According to HSE06-D3(BJ)//r2SCAN+rVV10, a neutral As atom on P's site in GaP(110) clean surface (surface supercell of 1.25 nm²) (remark: r2SCAN+rVV10 missed its lab check) has a segregation energy from the sixth atomic layer to the top atomic layer (negative if favourable) of -0.24 eV, a segregation energy from the sixth atomic layer to the second atomic layer (negative if favourable) of 0.00 eV, a segregation energy from the sixth atomic layer to the third atomic layer (negative if favourable) of -0.03 eV and a segregation energy from the sixth atomic layer to the fourth atomic layer (negative if favourable) of 0.00 eV.
According to rev-vdW-DF2//r2SCAN+rVV10, a neutral P atom on As's site in InAs(110) clean surface (surface supercell of 1.57 nm²) (remark: r2SCAN+rVV10 missed its lab check) has a segregation energy from the sixth atomic layer to the top atomic layer (negative if favourable) of 0.21 eV, a segregation energy from the sixth atomic layer to the second atomic layer (negative if favourable) of 0.01 eV, a segregation energy from the sixth atomic layer to the third atomic layer (negative if favourable) of 0.03 eV and a segregation energy from the sixth atomic layer to the fourth atomic layer (negative if favourable) of 0.00 eV.
According to HSE06-D3(BJ)//r2SCAN+rVV10, a neutral Bi atom on As's site in GaAs(110) clean surface (surface supercell of 1.35 nm²) (remark: r2SCAN+rVV10 missed its lab check) has a segregation energy from the sixth atomic layer to the top atomic layer (negative if favourable) of -0.75 eV, a segregation energy from the sixth atomic layer to the second atomic layer (negative if favourable) of -0.10 eV, a segregation energy from the sixth atomic layer to the third atomic layer (negative if favourable) of -0.11 eV and a segregation energy from the sixth atomic layer to the fourth atomic layer (negative if favourable) of -0.03 eV.